Calculated properties

ωB97X-D3(BJ) run on gaseous HfCl3(NSi2H6)⁻, doublet, anion of: trichloro(disilylamido)hafnium finished: ZPE = 1.634 eV
rev-vdW-DF2//r²SCAN+rVV10 run on methylated amorphous SiO2 (a model of SiOCH), with 2.8 Si-CH3 and 1.4 OH per nm², reaction O-H* + HfCp(NMe2)3 → O-Hf(NMe2)3* + CpH (HfCp(NMe2)3 = (cyclopentadienyl)tris(dimethylamido)hafnium), 1.45 nm² cell (remark: not checked against measurements; one patch of a glass that a learned potential made; the gaseous product is hardly bound there; the slab may have a lower form) finished: final-state energy with products adsorbed, relative to reactants at infinite separation = -0.41 eV
r²SCAN-D4/SMD//B3LYP-D4 run on Si nitride Si-N bond cleavage by H₂PO₄⁻ (Si(NH₂)₃-N(SiH₃)₂ cluster, aqueous phase), 3 further explicit waters, etchant at 1 mol/L, associative path (remark: this method missed its lab check) finished: Gibbs energy ΔG of the post-reactive complex relative to the reactants at infinite separation (25 °C) = -75.9 kJ mol⁻¹
RPBE run on zirconium disilicide (space group No. 63), cobalt incorporated on the silicon sublattice (Co_Si), the 4c Si site whose nearest neighbor is Si at 2.39 Å (remark: not checked against measurements; it's magnetic in only some functionals) finished: defect formation energy relative to the lowest-energy Co site at the Zr-rich limit where a native defect becomes spontaneous = 0.00 eV, defect formation energy relative to the lowest-energy Co site at the Si-rich limit where a native defect becomes spontaneous = 1.78 eV, formation energy relative to the most stable Co site, at the midpoint of the chemical potential range = 0.00 eV
DFT (r2SCAN) run on O vacancy near the SiO₂/Si₃N₄ interface, 5.1 Å into the amorphous SiO2 from interface 1, at a site bonded to 2 Si (remark: one site in one model; a metastable level in HSE06; includes a wider rearrangement of the stack; the same calculation in HSE06 missed its lab check) finished: ε(+1/0) − E_VBM, a-Si₃N₄ = 0.56 eV
hybrid DFT (HSE06) run on dangling bond on an N atom bonded to three Ga, near SiO₂/polar-Al₀.₂₅Ga₀.₇₅N interfaces, 1.1 Å into the Al0.25Ga0.75N from interface 2, the N face, (000-1), of Al0.25Ga0.75N against SiO2 (remark: one site in one model; the defect moves or rebonds away from this site) finished: total spin magnetisation in charge state +1 = 0.00 μB, closest-neighbor bond length of the N atom, to O, charge state +1 = 1.455 angstrom, q_IAO(N), charge state +1 = -0.48 e
HISS run on O vacancy occupied by two H in amorphous Ga-Zn oxide with Ga:Zn = 1:2, mean over sites (remark: a learned potential made the glass; not checked against measurements) finished: ΔE per H for filling the vacancy from H₂(g), q = 0 (empty) → 0 (filled), EF = E_CBM (negative = favorable) = -0.08 eV, ΔE per H for filling the vacancy from H₂(g), q = +2 (empty) → 0 (filled), EF = E_CBM (negative = favorable) = -0.86 eV
hybrid DFT (HSE06) run on nitrided SiO₂/Si(001), Si atom (bonded to 1 N at 1.76 Å and 3 Si at 2.35 to 2.52 Å; 1.2 Å into the Si from the interface) in a stack (remark: one small model of the interface) finished: net charge on Si from ground-state IAO population analysis = 0.41 e
RPBE run on cobalt disilicide (space group No. 225), argon incorporated on the silicon sublattice (Ar_Si) (remark: not checked against measurements) finished: defect formation energy relative to the lowest-energy Ar site at the Co-rich limit where a native defect becomes spontaneous = 0.00 eV, defect formation energy relative to the lowest-energy Ar site at the Si-rich limit where a native defect becomes spontaneous = 1.34 eV, formation energy relative to the most stable Ar site, at the midpoint of the chemical potential range = 0.66 eV
ωB97M-V/C-PCM//B3LYP-D4 run on OH⁻ attack on a GeH₂(OH)-SiH₃ cluster representing SiGe with Ge–Si bond rupture in aqueous medium, 3 further explicit waters, etchant at 1 mol/L, associative path (remark: this method missed its lab check; ωB97M-V's barriers for Ge and SiGe are far above those from measured etch rates) finished: free energy of activation ΔG_act (25 °C, max. rise from reactants or any prior minimum) = 79.7 kJ mol⁻¹, per-bond log10 TST rate (rate in s⁻¹) for 1 M etchant at T = 25 °C = -1.2
ωB97M-V//ωB97X-D3(BJ) run on SiFI₂⁺ + F dissociation pathway of isolated SiF₂I₂⁺ (remark: not checked against measurements) finished: D(0 K) = 4.17 eV
r²SCAN+rVV10 run on Si(100)-(2×1):Cl with one Cl on each dimer atom, etch step (*Ge)2SiCl2 + Cl2(g) → (*Ge)SiCl3 + *GeCl (Cl2 breaking the Si-Ge back bond; once the site has reacted with 1 Cl2; Ge in place of three of the site's Si neighbours), 1.18 nm² cell (remark: includes the strain of a crowded layer) finished: ZPE correction to the activation energy from the adsorbed state = 0.00 eV, difference in zero-point vibrational energy between the transition state and the separated reactants = 0.01 eV, zero-point correction to the adsorption energy before reaction = 0.02 eV, zero-point vibrational energy correction to the reaction energy, separated reactants to product = 0.04 eV
ωB97M-V//ωB97X-D3(BJ) run on gaseous Te(NCO)2, name: bis(isocyanato)tellurium (remark: not checked against measurements) finished: vertical IE = 8.86 eV, IP_ad = 8.55 eV, E(neutral) − E(anion) with both at the neutral equilibrium geometry = 0.66 eV, AEA = 2.63 eV, E(neutral) − E(anion) at the anion's equilibrium geometry = 4.11 eV
LAK + Boltzmann transport run on Al-terminated L12 Al3Li(100) with a flat, clean surface, primitive surface cell (remark: the same calculation in r2SCAN missed its lab check on pure metals) finished: complement of the specularity parameter, 1 - p (0 for specular scattering) = 0.062, slope of film resistivity versus inverse thickness per surface, thick-film limit = 0.97 μΩ cm nm, non-specularity 1 − p of electron scattering, unrelaxed geometry (0 if specular) = 0.063, fully diffuse value of one surface's contribution to (ρ − ρ0)d in a thick film = 15.73 μΩ cm nm
optB88-vdW//rev-vdW-DF2 run on CH₃CCCCH₂(ads) → CH₃CCCCH(ads) + H(ads) on the Mo(110) surface (remark: the same calculation in rev-vdW-DF2 missed its lab check) finished: activation barrier relative to the adsorbed reactant = 0.53 eV
DFT (PBEsol) run on face-centered cubic cobalt metal, substitutional lithium dopant (Li_Co) (remark: the same calculation in RPBE missed its lab check) finished: isotropic elastic dipole (positive for lattice expansion) = 0.4 eV
rev-vdW-DF2 run on Al₃Sc(111), Al/Sc-terminated: cyclo[C(CH₂)CHCHCHCH]* → cyclo[C(CH₂)CCHCHCH]* + H* finished: TS C···H distance (bond cleavage) = 1.71 angstrom, transition-state imaginary-mode wavenumber with immobile slab atoms, sign dropped = 1337 cm⁻¹, transition-state net Bader charge of the adsorbate = -2.11 e, zero-point energy correction to the forward activation energy = -0.21 eV
RPBE on r²SCAN geometries run on uncovered Pt(111) substrate, one impact of a neutral 6.8 eV Xe atom, incident at 45° from the normal, on a line that passes 1.59 Å from Pt at the top and 1.69 Å from Pt at the top, slab at 0 K, at the moment of the greatest force on the projectile (remark: not checked against measurements; one trajectory, not a mean) finished: potential energy relative to the slab at rest and the projectile at infinity = 3.22 eV
DFT (r2SCAN) run on amorphous InGaZnO4 of low density (5.53 g/cm³), O atom (bonded to 1 In, 1 Ga and 2 Zn; 2.92 Å from the defect) at interstitial H (charge +1; as a hydroxyl; nearest metals Zn at 2.5 Å, In at 2.6 Å, In at 2.6 Å, In at 2.7 Å and Ga at 2.9 Å) (remark: not checked against measurements; a learned potential made the glass; without the cell's charged background, about 0.2 eV higher per unit of positive charge; with the core hole its sign may differ) finished: initial-state O 1s core-level shift (CLS) from the mean O binding energy in the defect-free film = 0.09 eV, O 1s binding energy shift without final-state effects, relative to the same atom in the absence of the defect = 0.02 eV
CCSD(T)//ωB97X-D3(BJ) run on gas-phase ion-pair formation e⁻ + SeH(OEt) → Se(OEt)⁺ + H⁻ + e⁻ (remark: not checked against measurements) finished: thermochemical onset at 0 K = 10.83 eV
ωB97M-V//r²SCAN+rVV10 run on H-covered InP(001)-2×2, reaction AsH3(g) + H* → AsH2* + H2(g) (exchange with a surface group; the molecule's H atom bonds to the surface group's H atom, and the rest of the molecule stays on the surface) at a surface P atom, one H on each dimer, 1.39 nm² cell (remark: not checked against measurements) finished: adsorption energy before reaction (negative if bound) = -0.41 eV, reaction energy with both reactants and products at infinite separation = 0.55 eV, ΔE_rxn from the separated reactants to the adsorbed products, prior to desorption = 0.45 eV, E_des of the gaseous product = 0.11 eV
B2GP-PLYP-D3(BJ)//ωB97X-D3(BJ) run on AsO₂⁺ formation from gas-phase AsO₂Cl (e⁻ + AsO₂Cl → AsO₂⁺ + Cl + 2e⁻) (remark: not checked against measurements) finished: thermochemical onset at 0 K = 13.30 eV
ωB97M-V//ωB97X-D3(BJ) run on gas-phase dissociation SiH2(SiMe3)⁺ → SiH2 + SiMe3⁺ (remark: not checked against measurements) finished: D(0 K) = 1.57 eV
transition-state theory on r²SCAN+rVV10 run on chlorine adatom on ruthenium (0001) (remark: this method missed its lab check on barriers; the program warned about an electronic state) finished: jump rate per path along the easiest diffusion direction at 25 °C = 1e+09 s⁻¹, jump rate per path along the easiest diffusion direction at 100 °C = 5.2e+09 s⁻¹, jump rate per path along the easiest diffusion direction at 250 °C = 3.4e+10 s⁻¹, jump rate per path along the easiest diffusion direction at 400 °C = 9.6e+10 s⁻¹